Compound; Space group; Functional; Result
WRhP2; P6_3/mmc, hexagonal; DFT-r2SCAN; "mean Bader charge (W) 1.05 e; mean Bader charge (Rh) 0.00 e; mean Bader charge (P) -0.52 e"
C6H19N4O7P; P21; r2SCAN+rVV10 shifted to the HSE06 gap; "onset of direct absorption at 1 per μm 6.86 eV; computed onset above band gap 0.05 eV; onset of direct absorption at 10 per μm 7.36 eV; direct absorption at 589 nm 0.00 per μm; efficiency of an ideal solar cell 0.5 μm thick by direct absorption 0.0 %"
Sm3FeGaS7; P63; DFT-r2SCAN; bulk modulus 65 GPa
SrPd3Pt2; P6/mmm, hexagonal; DFT-r2SCAN; "mean Bader basin volume (Sr) 17.5 Å³; mean Bader basin volume (Pd) 18.3 Å³; mean Bader basin volume (Pt) 19.9 Å³"
HfCoBC; P4/nmm, tetragonal; DFT-r2SCAN; "plasma frequency 2.99 eV; rms Fermi velocity 3.92 ×10⁵ m/s; resistivity times mean free path 23.7 ×10⁻¹⁶ Ω m²; lowest plasma frequency 2.87 eV; highest plasma frequency 3.22 eV; resistivity times mean free path along best axis 23.4 ×10⁻¹⁶ Ω m²"
WPt2Ag; P4/mmm, tetragonal; DFT-r2SCAN; bulk modulus 211 GPa
TlSn5Br12; C2/m; r2SCAN+rVV10; net moment 0.06 μB/atom
Rb5AuI4; I4/mmm; r2SCAN+rVV10; energy of formation -1.39 eV/atom